Computed values

Formula, Method, Remark, Result
C15 MgCu2 (111) on an orthorhombic SrCO3 (100) substrate, r2SCAN+rVV10 with HSE06 band edges, this method failed a lab check: a barrier's change between two metals on one substrate, Schottky barrier height for electrons 1.62 eV; Schottky barrier height for holes 4.78 eV
"GaN/In0.0625Al0.1875Ga0.75N heterostructure, strained to GaN (10−10)", HSE06 with spin–orbit coupling, this method failed a lab check: barrier for holes, barrier height for holes going from GaN to In0.0625Al0.1875Ga0.75N 0.0631 eV
hexagonal WSe2 (0001) covered by trigonal Sb2Te (0001), r2SCAN+rVV10, this method failed a lab check: work of separation, separation work 0.275 J/m²
film of C49-TiSi2 on SiGe (001), r2SCAN with HSE06 band edges, -, Schottky barrier height for electrons 0.648 eV; Schottky barrier height for holes 0.387 eV